Simulation summary

| Crystal | Space group | System | Method | Remark | Result |
|---|---|---|---|---|---|
| fragmentation of adsorbed Ru(CH3)Cl3 into RuCl3 and CH3 adspecies on Al-terminated RuAl(100) | - | - | optB88-vdW//rev-vdW-DF2 | this method puts whole depositions too far uphill; a bond is so stretched that an adsorbate may be little more than its pieces | ΔE of reaction with adsorbates at infinite separation 0.16 eV |
| W_Ga + H near the interface of amorphous Al2O3 on amorphous InGaZnO4 | - | within non-crystalline InGaZnO4, 6.7 Å from interface no. 1 | r²SCAN | one site in one model; shallow levels aren't counted; includes a wider rearrangement of the stack | only stable charge state within the gap of amorphous InGaZnO4 4 e |
| amorphous HfO2 with 6.7 OH per nm² | - | inhibitor layer of trimethoxy(propyl)silane (bound by Si(nPr)(OMe)3 + H* → SiC5H13O2* + CH4O), 1.19 nm² cell | rev-vdW-DF2//r2SCAN+rVV10 | r2SCAN+rVV10 missed its lab check on layers' densities and losses; one patch of a glass that a learned potential made | saturation density of molecules, until sites are exhausted or further molecules bind over 0.6 eV more weakly than the first 2.5 molecules per nm² |
| MoO2Cl* dissociation to MoOCl* + O* on O/Mo(110) with an initial coverage of 8.0 O atoms/nm² | - | supercell area of 1.12 nm² | optB88-vdW//rev-vdW-DF2 | the same calculation in rev-vdW-DF2 missed its lab check on clean surfaces' barriers; the barrier may be too high, as the path starts above the reactants' lowest state; the saddle has no imaginary mode on a rigid slab; the layer rearranges into a higher form than its reference, and a lower one may exist | E_TS − E(separately adsorbed products) 0.69 eV; E_TS(covered) − E_TS(clean), both relative to the gas phase 1.65 eV |
| gas-phase dissociative ionization e⁻ + MeCH=NH → CH2CHNH + H⁺ + 2 e⁻ | - | parent molecule: ethanimine | ωB97M-V//ωB97X-D3(BJ) | - | thermochemical onset at 0 K 17.34 eV |
| fluorine incorporated in place of oxygen in an amorphous InGaZnO4 network quenched at 3 kelvin per picosecond | - | Fermi level at E_c, μ referenced to ½E[F2] and ½E[O2] | HSE06 | a learned potential made the glass; not checked against measurements; some sites trap no further electrons; some of its traps are shallow in r2SCAN, and may ionise in a larger cell | formation energy spread (1σ) over sites at charge -1 0.58 eV |
| the reaction Al(acac)Cl* → Al(acac)* + Cl* on Al/Co-terminated CoAl(110) | - | acac: acetylacetonate | harmonic transition-state theory on RPBE//rev-vdW-DF2 | the program warned about an electronic state | decadic logarithm of the forward rate coefficient in s⁻¹ at 200 °C 13.0; decadic logarithm of the forward rate coefficient in s⁻¹ at 300 °C 13.1; decadic logarithm of the forward rate coefficient in s⁻¹ at 400 °C 13.1 |
| H⁺ release from aqueous [Cu(NH3)(H2O)2]⁺ with elimination of H2O to form dissolved [Cu(NH3)(OH)] | - | - | r2SCAN-D4/SMD//B3LYP-D4 with no outer waters and a literature proton hydration energy | the same calculation in ωB97M-V/SMD missed its lab check; the method's mean absolute error on like measurements is 4.0 log units | −log₁₀ K_a (T = 25 °C) 6.5 |
| the gas-phase dissociative electron attachment e⁻ + CH2F → CH2⁻ + F | - | - | ωB97M-V//ωB97X-D3(BJ) | not checked against measurements | thermochemical onset at 0 K 4.51 eV |
| gas-phase reaction CI2 → CI + I | - | - | PBE0-D3(BJ) | - | BDE at 298 K 202.5 kJ/mol; molar reaction entropy Δ_rS_m at 298 K and 1 bar 115 J/(mol K) |
| aluminium nitride (AlN) | - | Cl replacing N (Cl_N), charge +1, spin 1/2, about Cs symmetry, nucleus: Al with 4 N at 1.90 to 1.93 Å and 1 Al at 2.59 Å, 2.59 Å from the atom with the most spin, mean of 2 alike | HSE06 | the isotropic part lacks core polarization | isotropic component of the aluminum-27 hyperfine interaction 5.34 MHz; ²⁷Al dipolar hyperfine coupling b (A_∥ = a_iso + 2b) 9.21 MHz |
| α-quartz SiO2 | P3221 | interstitial F next to interstitial H, net spin 1 μB at charge +1 and 0 μB at charge 0, in a metastable form at charge +1 | DD-r2SCAN | from an extrapolated curve; such values missed their lab check | Franck–Condon energy E_FC in final charge state +1, from the ground-state geometry of initial charge state 0 1.59 eV; Huang–Rhys factor S for relaxation in charge state +1 from the geometry of charge state 0 43 |
| gas-phase fragmentation of the SnS2⁻ anion to S⁻ and neutral SnS | - | - | ωB97M-V//ωB97X-D3(BJ) | not checked against measurements | D(0 K) 2.51 eV |
| amorphous Ga-Zn oxide (Ga:Zn = 1:5) | - | O atom (of a hydroxyl; neighbours Zn at 1.92 Å (which has 4 O), Zn at 2.03 Å (4 O), Zn at 2.14 Å (4 O); H at 0.993 Å; 0.99 Å from the defect) at interstitial H (charge -1; as a hydroxyl; nearest metals Zn at 2.4 Å, Zn at 2.4 Å, Zn at 2.6 Å, Zn at 2.6 Å and Zn at 2.7 Å) | r²SCAN | not checked against measurements; a learned potential made the glass; metals trap two of the electrons, and in HSE06 such forms are almost never as stable as charge +1; includes a lasting rearrangement of the glass; without the cell's charged background, about 0.2 eV higher per unit of positive charge; with the core hole its sign may differ | initial-state contribution to the O 1s binding energy shift from the average over O atoms in the defect-free film 0.81 eV; initial-state contribution to the O 1s binding energy shift, referenced to the same atom with no defect present 1.00 eV |
| monoclinic CuAl | No. 12 | (110) facet, outer planes as cut: Cu/Al/Al/Al at depths of 0.0/0.5/0.9/1.4 Å, axes: 12.1 × 4.1 × 6.9 Å | optB88-vdW//rev-vdW-DF2 | not checked against measurements | surface formation energy (at mid-range chemical potentials) 1.57 J m-2 |
| 4H-carborundum | - | diffusion of interstitial Ge, path: the lowest for long-range travel within one plane, charge +2 | DD-r2SCAN | a rival form or path lies close; not checked against measurements | migration volume (positive if pressure raises the barrier) 1.7 Å^3; slope of migration energy vs. tensile biaxial strain in the (001) plane -91 meV/%; lower limit over orientations of the slope of hopping barrier versus tensile strain, uniaxial loading along [100] -75 meV/%; maximum strain derivative of the migration barrier over orientations, uniaxial stress along [100] (tensile strain positive) 28 meV/% |
| gas-phase dissociation SiPhCl3⁺ → SiCl3 + Ph⁺ | - | - | ωB97M-V//ωB97X-D3(BJ) | not checked against measurements | D(0 K) 3.27 eV |
| the gas-phase dissociative ionization e⁻ + Os(OH)2 → Os(OH) + OH⁺ + 2 e⁻ | - | - | B2GP-PLYP-D3(BJ)//ωB97X-D3(BJ) | not checked against measurements; a ground state's spin is unsure | thermochemical onset at 0 K 17.24 eV |
| wurtzite GaN | P63mc | interstitial W, charge +3, spin 1/2, about Cs symmetry, nucleus: Ga with 4 N at 1.91 to 2.02 Å, 2.91 Å from the atom with the most spin | DD-PBE0 on HSE06 geometries | - | ⁶⁹Ga nuclear quadrupole coupling eQV_zz/h 25.1 MHz; spin-up minus spin-down electron count in the atom's Voronoi cell 0.006 electrons |
| elementary step SiI2CH3* + * → CH3* + SiI2* on tetragonal WSi2(112) with Si termination | - | - | RPBE//rev-vdW-DF2 | not checked against measurements; a pose with a barely broken bond is lower | ΔE of reaction with adsorbates at infinite separation -0.19 eV |
| free pair of neutral krypton and rhenium atoms | - | lowest-lying state found, classical elastic scattering, repulsive part of the interaction, vs. relative kinetic energy | scalar-relativistic r2SCAN | not checked against measurements | elastic momentum-transfer cross section Q_m at 100 eV 5.05 Å²; elastic momentum-transfer cross section Q_m at 300 eV 3.23 Å²; elastic momentum-transfer cross section Q_m at 1000 eV 1.81 Å²; elastic momentum-transfer cross section Q_m at 3000 eV 1.00 Å² |
| indium monoantimonide (InSb) | - | Mo at an interstitial site (Mo_i) | HSE06 | a lower state may be missing; a further charge may be stable; this method missed its lab check | highest stable charge state 1 e; lowest stable charge state 0.00 e |
| amorphous In-Ga-Zn-O (In:Ga:Zn = 2:1:2) | - | O atom (neighbours Ga at 1.89 Å (which has 5 O), Zn at 1.94 Å (4 O), Zn at 1.94 Å (4 O); 3.45 Å from the defect) at interstitial H (charge -1; as H on metal; nearest metals Zn at 1.6 Å, In at 2.1 Å, Zn at 2.5 Å, Ga at 2.5 Å and Zn at 3.2 Å) | HSE06 on r2SCAN geometries | such values missed their lab check; a learned potential made the glass; usually not the lowest form at this charge; includes a lasting rearrangement of the glass; the sign means little, as η is near 1 | nuclear quadrupole coupling constant C_Q of ¹⁷O 3.20 MHz; EFG asymmetry parameter η 0.94 |
| S substituting for Ti at the coincidence interface of C54 TiSi2(001) with bcc Ta(110) | - | 1.18 nm²/solute atom, surface cells 6:15, twist θ = 10.7°, ε(Ta) = 1.6% and 0.2%, a < b < c | PBEsol | the same calculation in r2SCAN missed its lab check; an idealized interface, with no sites tried inside the Ta; the conductor would break within itself first | ΔW_sep per solute atom (Rice-Wang), solute on the Ta fracture surface, negative for embrittlement -3.08 eV |